Computed values

| Crystal | Symmetry | System | Theory | Remark | Result |
|---|---|---|---|---|---|
| CoGe | #62 | (001) slab, 9.1 Å thick | DFT (PBEsol) | - | D(E) averaged from about 0.2 eV below to about 0.2 eV above E_F 0.798 states/eV per atom |
| MnAu4Ag | #123 | (101) slab, 6.3 Å thick | DFT (PBEsol) | not the ground state | D(E) averaged from about 0.2 eV below to about 0.2 eV above E_F 0.365 states/eV per atom; spin polarisation in the vicinity of the Fermi level -20.80 %; largest local spin magnetic moment μ_spin 4.105 Bohr magnetons |
| TiRuAl5 | #123 | Zr_Ti, 1 of 4 replaced | DFT (PBEsol) | - | D(E) averaged from about 0.4 eV below to about 0.4 eV above E_F 0.412 states/eV per atom |
| K2Pb2Ge2O7 | P-3 | neutral O vacancy (2-fold site), 26-atom cell, from the pure elements | SOGGA | - | defect formation enthalpy ΔH_f 3.36 eV |